{"formula": "Fr2LuInI6", "sg": "Fm-3m", "xc": "HLE16", "theoretical band gap [eV]": 3.44}
{"formula": "NaK3TiS4", "sg": "P-43m", "case": "on the lattice of NaAg3TiS4", "xc": "GW (G0W0 from HSE06)", "theoretical band gap [eV]": 3.50}
{"formula": "Hf4ZnSnC2", "sg": "P-6m2", "xc": "HSE06", "theoretical band gap [eV]": 0.00}
{"formula": "Sc3InS6", "sg": "R3", "xc": "r2SCAN+rVV10+SOC", "theoretical band gap [eV]": 1.75}
{"formula": "La2Se3", "sg": "P2_1/m", "xc": "HSE06", "theoretical band gap [eV]": 2.23, "experiment": "La2Se3 (I-43d): band gap = 2.3 eV"}
{"formula": "CdHg2STe2", "sg": "C222", "xc": "HISS", "theoretical band gap [eV]": 0.00}
{"formula": "CaRh2B2", "sg": "Fddd", "xc": "HSE06", "theoretical band gap [eV]": 0.00}
{"formula": "Zr3S4Te2", "sg": "P-3m1", "case": "+1% biaxial strain in the (0001) plane", "xc": "LDA", "theoretical band gap [eV]": 0.00}
{"formula": "AgAlTe2", "sg": "I-42d", "case": "at 2 GPa", "xc": "HSE06", "theoretical band gap [eV]": 2.24, "experiment": "AgAlTe2 (chalcopyrite, I-42d) at ambient pressure: band gap = 2.27 eV (300 K)"}
{"formula": "HgSnSe", "sg": "P3m1", "xc": "HSEsol", "theoretical band gap [eV]": 0.00}
{"formula": "Hf2V3NbN6", "sg": "P-6m2", "xc": "PBEsol", "theoretical band gap [eV]": 0.00}
{"formula": "MgZn3Se2Te2", "sg": "P3m1", "case": "-3.6% biaxial strain in the (0001) plane", "xc": "GW (G0W0 from r2SCAN)", "theoretical band gap [eV]": 1.92}